First-principles data

1. In<sub>2</sub>Se<sub>3</sub> in Cc: r2SCAN+rVV10 and r2SCAN stiffness matrix element C<sub>46</sub> -6.8 GPa
2. Se2S in C2: r2SCAN+rVV10 and r2SCAN stiffness matrix element C<sub>44</sub> 16.4 GPa, stiffness matrix element C<sub>55</sub> 20.5 GPa, stiffness matrix element C<sub>66</sub> 5.2 GPa, stiffness matrix element C<sub>15</sub> -9.8 GPa, stiffness matrix element C<sub>25</sub> 7.5 GPa, stiffness matrix element C<sub>35</sub> 0.7 GPa
3. ordered InAs<sub>0.25</sub>P<sub>0.75</sub> in Amm2: r2SCAN+rVV10 and r2SCAN stiffness matrix element C<sub>11</sub> 119 GPa, stiffness matrix element C<sub>12</sub> 31.2 GPa, stiffness matrix element C<sub>13</sub> 54.0 GPa, stiffness matrix element C<sub>22</sub> 119 GPa, stiffness matrix element C<sub>23</sub> 54.2 GPa, stiffness matrix element C<sub>33</sub> 95.7 GPa
4. CuInSnSe<sub>4</sub> in I-4: r2SCAN+rVV10 and r2SCAN stiffness matrix element C<sub>11</sub> 50.9 GPa, stiffness matrix element C<sub>12</sub> 25.8 GPa, stiffness matrix element C<sub>13</sub> 30.9 GPa, stiffness matrix element C<sub>33</sub> 54.5 GPa, stiffness matrix element C<sub>44</sub> 27.7 GPa, stiffness matrix element C<sub>66</sub> 25.6 GPa
5. ScInCrF<sub>6</sub> in C2: r2SCAN+U and HSE06 stiffness matrix element C<sub>11</sub> 47.4 GPa, stiffness matrix element C<sub>12</sub> 27.8 GPa, stiffness matrix element C<sub>13</sub> 16.4 GPa, stiffness matrix element C<sub>22</sub> 53.3 GPa, stiffness matrix element C<sub>23</sub> 17.3 GPa, stiffness matrix element C<sub>33</sub> 23.6 GPa
6. MgInGaSe<sub>4</sub> in I-4: r2SCAN+rVV10 and r2SCAN stiffness matrix element C<sub>16</sub> -0.5 GPa
7. C<sub>4</sub>H<sub>4</sub>Li<sub>2</sub>O<sub>6</sub> in Cc: r2SCAN+rVV10 and r2SCAN stiffness matrix element C<sub>11</sub> 97.9 GPa, stiffness matrix element C<sub>12</sub> 38.4 GPa, stiffness matrix element C<sub>13</sub> 19.5 GPa, stiffness matrix element C<sub>22</sub> 64.5 GPa, stiffness matrix element C<sub>23</sub> 15.9 GPa, stiffness matrix element C<sub>33</sub> 34.7 GPa
8. CuSi<sub>2</sub>P<sub>3</sub> in Cc: DFT-r2SCAN stiffness matrix element C<sub>11</sub> 210 GPa, stiffness matrix element C<sub>12</sub> 60.9 GPa, stiffness matrix element C<sub>13</sub> 49.3 GPa, stiffness matrix element C<sub>22</sub> 208 GPa, stiffness matrix element C<sub>23</sub> 48.9 GPa, stiffness matrix element C<sub>33</sub> 215 GPa
9. Ga<sub>2</sub>Se<sub>2</sub>S in Cc: DFT-r2SCAN stiffness matrix element C<sub>44</sub> 25.0 GPa, stiffness matrix element C<sub>55</sub> 24.0 GPa, stiffness matrix element C<sub>66</sub> 18.4 GPa, stiffness matrix element C<sub>15</sub> -2.1 GPa, stiffness matrix element C<sub>25</sub> -1.1 GPa, stiffness matrix element C<sub>35</sub> -2.5 GPa
10. MgTaNbO6 in P21212: DFT-r2SCAN stiffness matrix element C<sub>11</sub> 285 GPa, stiffness matrix element C<sub>12</sub> 120 GPa, stiffness matrix element C<sub>13</sub> 85.8 GPa, stiffness matrix element C<sub>22</sub> 239 GPa, stiffness matrix element C<sub>23</sub> 111 GPa, stiffness matrix element C<sub>33</sub> 227 GPa
11. SrCaZnAs<sub>2</sub> in Cmc2<sub>1</sub>: r2SCAN+rVV10 and r2SCAN stiffness matrix element C<sub>44</sub> 28.7 GPa, stiffness matrix element C<sub>55</sub> 41.2 GPa, stiffness matrix element C<sub>66</sub> 49.1 GPa
12. Nb<sub>2</sub>O<sub>2</sub>(Se<sub>2</sub>O<sub>5</sub>)(SeO<sub>3</sub>)<sub>2</sub> in Pc: DFT-r2SCAN stiffness matrix element C<sub>46</sub> -5.7 GPa
13. wurtz-kesterite Li<sub>2</sub>ZnSnS<sub>4</sub>: DFT-r2SCAN stiffness matrix element C<sub>44</sub> 21.1 GPa, stiffness matrix element C<sub>55</sub> 19.4 GPa, stiffness matrix element C<sub>66</sub> 16.3 GPa, stiffness matrix element C<sub>15</sub> -0.2 GPa, stiffness matrix element C<sub>25</sub> -0.1 GPa, stiffness matrix element C<sub>35</sub> 0.4 GPa
14. Ag<sub>2</sub>HgSiSe<sub>2</sub>S<sub>2</sub> in Fmm2: DFT-r2SCAN stiffness matrix element C<sub>44</sub> 14.6 GPa, stiffness matrix element C<sub>55</sub> 21.3 GPa, stiffness matrix element C<sub>66</sub> 9.8 GPa
15. La<sub>11</sub>Y<sub>5</sub>O<sub>24</sub> in C2: DFT-r2SCAN stiffness matrix element C<sub>44</sub> 55.1 GPa, stiffness matrix element C<sub>55</sub> 39.8 GPa, stiffness matrix element C<sub>66</sub> 50.1 GPa, stiffness matrix element C<sub>15</sub> 0.5 GPa, stiffness matrix element C<sub>25</sub> 0.2 GPa, stiffness matrix element C<sub>35</sub> 0.5 GPa
16. BaZnF<sub>4</sub> in Cmc2<sub>1</sub>: DFT-r2SCAN stiffness matrix element C<sub>11</sub> 139 GPa, stiffness matrix element C<sub>12</sub> 44.9 GPa, stiffness matrix element C<sub>13</sub> 67.5 GPa, stiffness matrix element C<sub>22</sub> 76.8 GPa, stiffness matrix element C<sub>23</sub> 35.1 GPa, stiffness matrix element C<sub>33</sub> 84.9 GPa
17. Ga<sub>2</sub>TeS<sub>2</sub> in I4<sub>1</sub>md: r2SCAN+rVV10 and r2SCAN stiffness matrix element C<sub>11</sub> 69.5 GPa, stiffness matrix element C<sub>12</sub> 14.4 GPa, stiffness matrix element C<sub>13</sub> 16.4 GPa, stiffness matrix element C<sub>33</sub> 61.0 GPa, stiffness matrix element C<sub>44</sub> 25.4 GPa, stiffness matrix element C<sub>66</sub> 18.2 GPa
18. ordered In<sub>0.125</sub>Al<sub>0.875</sub>N in Cm: DFT-r2SCAN stiffness matrix element C<sub>44</sub> 117 GPa, stiffness matrix element C<sub>55</sub> 108 GPa, stiffness matrix element C<sub>66</sub> 107 GPa, stiffness matrix element C<sub>15</sub> 1.1 GPa, stiffness matrix element C<sub>25</sub> 2.6 GPa, stiffness matrix element C<sub>35</sub> 1.1 GPa
19. CaIn<sub>2</sub>TiO<sub>6</sub> in R3: DFT-r2SCAN stiffness matrix element C<sub>11</sub> 279 GPa, stiffness matrix element C<sub>12</sub> 148 GPa, stiffness matrix element C<sub>13</sub> 106 GPa, stiffness matrix element C<sub>33</sub> 223 GPa, stiffness matrix element C<sub>44</sub> 61.1 GPa, stiffness matrix element C<sub>14</sub> 9.3 GPa
20. tetragonal perovskite TiSnO<sub>3</sub> in P4mm: DFT-r2SCAN stiffness matrix element C<sub>11</sub> 190 GPa, stiffness matrix element C<sub>12</sub> 89.7 GPa, stiffness matrix element C<sub>13</sub> 51.2 GPa, stiffness matrix element C<sub>33</sub> 57.7 GPa, stiffness matrix element C<sub>44</sub> 26.6 GPa, stiffness matrix element C<sub>66</sub> 105 GPa
21. SrGeS<sub>2</sub> in Pm: DFT-r2SCAN stiffness matrix element C<sub>11</sub> 77.1 GPa, stiffness matrix element C<sub>12</sub> 38.3 GPa, stiffness matrix element C<sub>13</sub> 25.4 GPa, stiffness matrix element C<sub>22</sub> 80.5 GPa, stiffness matrix element C<sub>23</sub> 27.0 GPa, stiffness matrix element C<sub>33</sub> 96.0 GPa
22. orthorhombic ZnSiN2 in Pna21: DFT-r2SCAN stiffness matrix element C<sub>11</sub> 394 GPa, stiffness matrix element C<sub>12</sub> 146 GPa, stiffness matrix element C<sub>13</sub> 95.4 GPa, stiffness matrix element C<sub>22</sub> 374 GPa, stiffness matrix element C<sub>23</sub> 115 GPa, stiffness matrix element C<sub>33</sub> 453 GPa
23. WTeSe in P-6m2: r2SCAN+rVV10 and r2SCAN stiffness matrix element C<sub>11</sub> 172 GPa, stiffness matrix element C<sub>12</sub> 32.8 GPa, stiffness matrix element C<sub>13</sub> 11.2 GPa, stiffness matrix element C<sub>33</sub> 47.1 GPa, stiffness matrix element C<sub>44</sub> 17.5 GPa
24. ordered Cd<sub>0.5</sub>Zn<sub>0.5</sub>Te in Cm: r2SCAN+rVV10 and r2SCAN stiffness matrix element C<sub>46</sub> -1.2 GPa